DFT results

Crystal & Space group & System & Theory & Remark & Result \\
\hline
the reaction CHCHCHC* → CCHCHC* + H* on Ir(211) & - & - & harmonic transition-state theory on RPBE//rev-vdW-DF2 & the barrier may be far too high, as the path may not begin at the reactant's lowest pose & log₁₀ of the forward rate constant k_f (s⁻¹) at 200 °C 7.7; log₁₀ of the forward rate constant k_f (s⁻¹) at 300 °C 8.7; log₁₀ of the forward rate constant k_f (s⁻¹) at 400 °C 9.4; log₁₀(k_−1/s⁻¹), reverse step, per site with θ = 1 for each reacting adsorbate, T = 300 °C 7.1 \\
bond scission of adsorbed CH3C(CH2)CH3 that gives CH3C(CH)CH3* and H* on ruthenium (10-15) & - & - & rev-vdW-DF2 & not checked against measurements & reaction energy for separately adsorbed reactants and products -0.08 eV \\
Au3In & Pmmn & orientation-averaged, single crystal, fully diffuse surfaces, a < b & r2SCAN + a Boltzmann size-effect model & not checked against measurements; its bulk resistivity comes from a calculation that missed its lab check & electrical resistivity as a 5 nm thin film at 295 K 20.4 micro-ohm cm; electrical resistivity as a 10 nm thin film at 295 K 15.9 micro-ohm cm; electrical resistivity as a 20 nm thin film at 295 K 13.5 micro-ohm cm; electrical resistivity as a 50 nm thin film at 295 K 12.1 micro-ohm cm \\
Co at the coincidence interface of Cu(111) with cubic (3C) SiC(111) terminated by Si & - & 1 solute per 0.72 nm², 13:9 surface unit cell match, twist angle 13.9°, SiC strain -1.4% and -1.4% & PBEsol & the same calculation in r2SCAN missed its lab check; an idealized interface, with no sites tried inside the SiC; the conductor would break within itself first; includes a transfer of charge that parted faces wouldn't have & change in ideal work of separation per segregant atom, Rice-Wang thermodynamic model, segregant on the SiC fracture surface (negative if embrittling) 0.12 eV \\
LiSr2Ge3 & Fmmm & r2SCAN-relaxed structure, a < b < c & r2SCAN + Boltzmann transport with a constant mean free path & not checked against measurements & transverse ordinary magnetoresistance Δρ/ρ_0 (three-axis mean, B × mean free path = 100 T·nm) 1.1 %; transverse ordinary magnetoresistance Δρ/ρ_0 (three-axis mean, B × mean free path = 1000 T·nm) 44 %; orbital Δρ/ρ (B ∥ I, three-axis average, Bℓ = 100 T nm) 0.26 %; orbital Δρ/ρ (B ∥ I, three-axis average, Bℓ = 1000 T nm) 3.5 % \\
gas-phase dissociation Ir(SiH3)(CO)⁺ (rearranged) → Ir(SiH3) + CO⁺ & - & - & ωB97M-V//ωB97X-D3(BJ) & not checked against measurements; includes a large, rough spin-orbit shift; unsure, as CCSD(T) disagrees & 0 K dissociation energy 9.03 eV \\
SiO2(101) (α-cristobalite, single SiOH: 4.9 nm⁻²) & - & C atom (in C6H17N2OZr; bonded to 3 H and N; C-N 1.45 Å) of the adsorbed product of the step O-Zr(NEtMe)3* + H2O → O-Zr(NEtMe)2(OH)* + HNEtMe (earlier: Zr(NEtMe)4 binds at O-H and loses NEtMe as HNEtMe), 0.61 nm⁻² coverage & HSE06 ΔSCF on r2SCAN+rVV10 geometries & not checked against measurements; the product may have lower forms & C 1s binding energy shift relative to C bonded to 3 H and N in gas-phase TEMAZ 0.40 eV \\
interstitial H in a stack of amorphous SiO2 between Ru(0001) electrodes with 1.1 more O per nm² & - & distance to the outermost electrode plane 1.1 Å, interface 1, sheet density 10.5×10¹³ cm⁻² & PBEsol & one site in one model; not checked against measurements & defect formation energy at the electrode Fermi level, referenced to H2 molecules -0.84 eV \\